DFT results

With ωB97X-D3(BJ), we obtain for the reaction of PtCl₂(CO)₂ with HI to form PtClI(CO)₂ and HCl in the gas phase a Pt-I distance (new bond in the first product) of 2.57 Å, a Pt-I Mayer bond order (new bond in the first product) of 0.82, a Hirshfeld charge on the Pt in the first product of 0.28 e, a H-Cl distance (new bond in the second product) of 1.28 Å and a H-Cl Mayer bond order (new bond in the second product) of 0.99.